First-principles data

Formula & Symmetry & Case & Functional & Mg-P bond length (4 nearest P atoms) [Å] & Stretching force constant between magnesium and each of its 4 nearest phosphorus atoms [eV/Å²] & Mg-Ga bond length (6 nearest Ga atoms) [Å] & Stretching force constant between magnesium and each of its 6 nearest gallium atoms [eV/Å²] \\
\hline
zincblende gallium phosphide & F-43m & Mg at an interstitial site (Mg_i), charge state +2 & PBEsol & 2.44 & 5.0 & 2.86 & 2.2 \\